First-principles data

compound  space group  system  method  Seebeck coefficient at 300 K (doping 1e+18 per cm³) [μV/K]  Seebeck coefficient at 300 K (doping 1e+19 per cm³) [μV/K]  Seebeck coefficient at 300 K (doping 1e+20 per cm³) [μV/K]  Seebeck coefficient at 300 K (doping 1e+21 per cm³) [μV/K]
Mg2HgCdS4  I-42m  holes in the valence band  HSE06 + SOC  580  384  203  83